Formula  Symmetry  System  Theory  Remark  Result
NH2 adsorbed on Ir(111) precovered with 1.9 hfac per nm²  -  1.61 nm² cell, hfac: hexafluoroacetylacetonate  optB88-vdW//rev-vdW-DF2  the same calculation in rev-vdW-DF2 missed its lab check on clean surfaces; the layer rearranges into a higher form than its reference, and a lower one may exist; the clean surface's cell may differ in width  adsorption energy penalty vs. the clean surface (positive = weaker binding) -0.08 eV
α-Ga2O3 (R-3c) with Mo on 6.25% of the Ga sites (2.6×10²¹ cm⁻³)  -  periodic array of neutral dopants, at the undoped r2SCAN lattice, no spin-orbit coupling  LAK on r2SCAN geometries  not checked against measurements; one dopant per cell can't show mixed charge states  host-band free-carrier count per dopant 0.00
gas-phase dissociative electron attachment e⁻ + VCp(OH) → VCp⁻ + OH  -  -  r2SCAN-D4//ωB97X-D3(BJ)  not checked against measurements; a ground state's spin is unsure  thermodynamic threshold (T = 0 K) 4.82 eV
HfO2 (polar orthorhombic, No. 29) doped with Ca and W on 3.12% and 3.12% of the cation sites respectively  -  stress-free, one quasi-random Hf30CaWO64 cell, single domain, axis 1 the long one and 3 along the polarization as counted from fluorite  PBEsol  not checked against measurements  elastic constant C44 87 GPa; elastic constant C55 87 GPa; elastic constant C66 127 GPa
InSb (F-43m) with Zn on 6.25% of the In sites (9.0×10²⁰ cm⁻³)  -  periodic array of neutral dopants, at the undoped r2SCAN+rVV10 lattice, no spin-orbit coupling  TASK on r2SCAN geometries  not checked against measurements  hole–dopant coupling strength (RMS matrix element × cell volume, Δk = 0.68 Å⁻¹, 0.27 eV from the VBM) 43 eV Å³
HfO2 (polar orthorhombic, No. 29) doped with Sc and V on 9.38% and 9.38% of the cation sites respectively  -  stress-free, one quasi-random Hf26Sc3V3O64 cell  r2SCAN  -  average low-frequency dielectric constant at constant strain 28.4; ε_11^S (static, a = long axis) 25.6; low-frequency dielectric constant along [010], clamped cell 29.1; static dielectric constant along the polar c axis at fixed strain 30.4
bare 4H-SiC(11-20)  -  C atom (bonded to H and 2 C; one of 2 alike) of intact adsorbed pyridine, coverage 0.93 per nm²  r2SCAN ΔSCF on r2SCAN+rVV10 geometries  -  C 1s core ionization energy (relative to the vacuum level of the surface with no adsorbate, calibrated using one experimental peak) 289.18 eV; C 1s CLS relative to the substrate component 1.37 eV; initial-state contribution to the C 1s core-level shift relative to the substrate peak 0.49 eV; C 1s final-state shift vs. the substrate line 0.88 eV
Al3InP4  P-43m  vanadium at the In position, an ordered alloy  DD-RSH-CAM  this method missed its lab check on levels  emission linewidth at 300 K for hole capture by the -1 charge state 0.29 eV
cuprite (red copper oxide)  -  N_O–H_i complex, charge 0, Cs symmetry, local vibrational mode: the 3rd highest of 5, a bend or wag of H across its bond to N  HSE06 at r2SCAN's lattice  the structure may be metastable in r2SCAN  harmonic frequency 760 1/cm
C  Fd-3m  Ge on C's site next to a vacancy of C, charge 0, spin 1, about D3d symmetry  DD-PBE0 on HSE06 geometries  -  total spin-up minus spin-down population of the C atoms 2.01 electrons; total spin-up minus spin-down population of the Ge atoms -0.01 electrons
amorphous In-Ga-Zn-O (In:Ga:Zn = 1:3:6)  -  O atom (bonded to 1 In, 1 Ga and 1 Zn; 3.16 Å from the defect) at an O vacancy (charge 0; the missing O was bonded to 4 Zn; nearest metals Zn at 1.6 Å, Zn at 1.8 Å, Zn at 1.9 Å, Zn at 2.6 Å and Ga at 3.5 Å)  HSE06 on r2SCAN geometries  such values missed their lab check; a learned potential made the glass  oxygen-17 quadrupolar coupling C_Q 5.84 MHz
Ta2C  P-3m1  Nb migration by the vacancy mechanism, on Ta's site, paired with a vacancy of Ta, rich limits set by the pure elements or spontaneous vacancies, ignoring other compounds  optB86b-vdW on r2SCAN geometries  the same calculation in r2SCAN missed its lab check; diffusion in real samples may be far faster  E_a for diffusion, equilibrium c_v, Ta-rich 8.46 eV; E_a for diffusion, equilibrium c_v, C-rich 7.46 eV
gas-phase reaction Hf(N(CH3)2)3Cp + cyclo[CH2SiH2CH2SiH2] → Hf(CH2SiH2CH2SiH2(cyclo[CHCHCHCHCH]))(N(CH3)2)3  -  second reactant: a molecular model of a carbosilane ring of two Si; surface modeled: a low-k organosilicate  PBE0-D3(BJ)//ωB97X-D3(BJ)  not checked against measurements  enthalpy of reaction at 298 K 37.6 kJ/mol
CuAl2  I4/mcm  randomly placed Sn atoms on Al sites, 24.8 per 100 lattice sites, or 37% of the Al sites  PBEsol  -  typical nearest-neighbour Sn–Sn separation 3.09 Å; typical nearest-neighbor distance from Sn to Cu 2.66 Å; typical nearest-neighbor distance from Sn to Al 2.91 Å; typical nearest-neighbour Cu–Cu separation 2.52 Å; typical nearest-neighbor distance from Cu to Al 2.55 Å; typical nearest-neighbour Al–Al separation 2.80 Å
W (wolfram)  Im-3m  kink in the [-111]-directed step bounding the (211) terrace, unreconstructed, from the vicinal (15 5 8) and (15 7 10) surfaces with kinks 8.2 Å apart and terraces 10.7 and 11.7 Å wide, mean of its two sorts of kink  r2SCAN+rVV10 on rescaled PBEsol geometries  this method missed its lab check; not converged with the slab's thickness or the k-mesh  kink energy 444 meV; average distance between independent, thermally generated kinks as estimated at 25 °C 4.4e+06 nm; average distance between independent, thermally generated kinks as estimated at 200 °C 7300 nm; average distance between independent, thermally generated kinks as estimated at 400 °C 290 nm
4H-SiC (P63mc) with S on 2.78% of the Si sites (1.3×10²¹ cm⁻³)  -  periodic array of neutral dopants, site beside 4 C (hexagonal), at the undoped r2SCAN lattice, site symmetry m, no spin-orbit coupling  LAK on r2SCAN geometries  not checked against measurements; another form is close in energy, and other methods may prefer it  electron–dopant scattering potential (rms matrix element × cell volume) for states 0.79 Å⁻¹ apart and 0.40 eV from the band edge 43 eV Å³
HfZrO4 (hafnium zirconate)  Pc  La_Hf–W_Hf complex, polar orthorhombic phase, Hf and Zr in alternate (001) planes, charge -1, spin 1, about C1 symmetry, nucleus: Zr with 7 O at 2.01 to 2.34 Å, 3.44 Å from the atom with the most spin  PBEsol on HSE06 geometries  hardly checked against measurements for such a metal; the isotropic part lacks core polarization  axial hyperfine parameter b of ⁹¹Zr (defined by A∥ = a + 2b) -0.47 MHz
monoclinic zirconium(IV) oxide  -  Nb_Zr center, net spin 0 μB at charge +1 and 1 μB at charge 0  DD-r2SCAN  the host also self-traps holes; such values missed their lab check  emission linewidth at 0 K for hole capture by the 0 charge state 0.58 eV
the aqueous cleavage of the Si-O bond of Si(OH)2-O in the ring Si(OH)2O(SiH2O)2 (a cluster model of strained SiO2) by H2F3⁻  -  3 further explicit waters, etchant at 1 mol/L, associative path  r2SCAN-D4/SMD//B3LYP-D4  this method missed its lab check  Gibbs free energy barrier at 25 °C (largest rise from the reactants or any preceding minimum) 40.8 kJ/mol; log10 of the per-bond transition state theory rate in s⁻¹ at 25 °C in 1 M etchant 5.6
Ta(CH3OH)(CH3O)3(NH)_ad on N-term. ε-TaN(10-11)  -  -  optB88-vdW//rev-vdW-DF2  the same calculation in rev-vdW-DF2 missed its lab check  formation energy w.r.t. Ta(s) + CH4(g) + H2O(g) + NH3(g) + H2(g) -3.41 eV
wurtzite aluminium nitride  P63mc  C_N–Si_Al complex, charge 0, Cs symmetry  RPBE at r2SCAN's lattice  -  bond length r(Si–C) in the defect centre 1.783 Å
a 2-atom Re cluster on α-cristobalite SiO2(101) with 4.9 F per nm²  -  -  r2SCAN+rVV10  this method missed its lab check; reactions weren't searched for, so a lower one may exist  energy of the configuration with broken surface bonds relative to the lowest-energy intact one -1.68 eV
V_Ga–H complex near the a-HfO2/a-InGaZnO4 interface  -  1.0 Å into the amorphous InGaZnO4 from interface 1  HISS  one site in one model; includes a wider rearrangement of the stack; an unsure charge correction; a broken-symmetry spin state; not checked against measurements  energy gain on capture of a free H atom (positive if bound) without change of the charge state +4 5.00 eV; dissociation energy for release of a free H atom, E_F = E_VBM of a-InGaZnO4 5.00 eV; E_b(H) at E_F = midgap of a-InGaZnO4 (vs. free H atom, E_b > 0 means bound) 5.00 eV
(100) germanium with a 2×1 dimer reconstruction and every dimer atom singly Br-terminated  -  etch step H(g) → H (on the site's neighbour Ge), with the surface's Ge-Ge parted (the first reaction of H• near the Ge-Ge back bond of (*Ge)2(*GeBr)GeBr), 1.28 nm² cell  rev-vdW-DF2//r2SCAN+rVV10  not checked against measurements  binding energy of the reactant to the surface (negative if bound) -0.10 eV; E_rxn (product minus isolated reactants) -1.22 eV
planar-constrained hexagonal h-ZnO with 8.33% of the cations replaced by Cd  -  clamped to the wurtzite phase's (0001) plane at -3% biaxial strain, one quasi-random Zn44Cd4O48 cell  LDA  the same calculation in HSE06 missed its lab check  computed VBM–CBM gap (counting any defect levels) 0.6 eV
Cu_Si substitutional defect at the coincidence-site interface of tetragonal-phase MoSi2(110) and N-terminated TiN(111)  -  one solute atom per 0.71 nm², matched at 4:9 surface cells, rotated by 0.1°, TiN strained by 0.9% and 0.6%  PBEsol  the same calculation in r2SCAN missed its lab check; an idealized interface, with no sites tried inside the TiN; the fracture surfaces are metastable  solute-induced change in the work of separation per solute atom in the Rice-Wang model, solute on the TiN side after fracture (negative = embrittling) -0.92 eV
Si3H8* + Br* → SiH3SiH2SiH2* + HBr* on Mo/Si-terminated tetragonal MoSi2(110)  -  -  rev-vdW-DF2  this method missed its lab check; an adsorbate has partly split  activation barrier with respect to the separately adsorbed reactants 1.15 eV
clean GaN(10-10) surface  -  intact adsorbed SiMe3Cl, coverage 1.01 per nm²  r2SCAN on r2SCAN+rVV10 geometries  at best metastable, as a reacted form is lower  ΔE_vac (adsorbate-covered minus adsorbate-free surface) -1.10 eV
elementary step SiHCl3* → SiHCl2* + Cl* on the Rh-precovered (20.2 per nm²) Si-terminated RhSi(011) surface of MnP type, axes b < a < c  -  1.58 nm² cell  rev-vdW-DF2  the saddle is mainly another motion than the bond's breaking  silicon-chlorine distance in the activated complex (bond being broken) 2.09 Å; magnitude of the imaginary frequency at the transition state in the rigid-slab approximation 104 1/cm; net adsorbate charge at the transition state from Bader analysis -0.07 e; ZPE(TS) − ZPE(reactant state) -0.02 eV
monoclinic HfO2  P21/c  N on O's site next to Nb on Hf's site, charge -1, spin 1/2, on the O site with 4 Hf at a mean 2.20 Å, about C1 symmetry, nucleus: O with 2 Hf at 2.01 to 2.14 Å and 1 Nb at 2.05 Å, 2.05 Å from the atom with the most spin  DD-PBE0 on HSE06 geometries  the sign means little, as η is near 1  nuclear quadrupole coupling constant of ¹⁷O -1.61 MHz
NF3 on Si(100)-(2×1) with each dimer atom capped by a single F  -  coverage 0.85 per nm², reacted: split into N (on Si) and 3 × F (on Si), 3 F-N bonds opened  RPBE-D3//r2SCAN+rVV10  not checked against measurements; other products may be lower  reactive adsorption energy from the gas (negative if exothermic) -11.17 eV
Ni(tmeda)Cl2 adsorbed on Ni/Si-terminated NiSi(111) precovered with 7.8 Ni per nm²  -  1.54 nm² cell, tmeda: tetramethylethylenediamine  rev-vdW-DF2  this method missed its lab check on clean surfaces; an adsorbed state may be short-lived; it may split as it lands  energy of adsorption (negative = exothermic) -2.76 eV